- gaseous Mo(CO)5(SMe2)⁻, doublet, in loosely held pieces, anion of: pentacarbonyl(dimethyl sulfide)molybdenum: ωB97X-D3(BJ) shortest Mo-C distance 1.938 Å, Mo-S distance 5.183 Å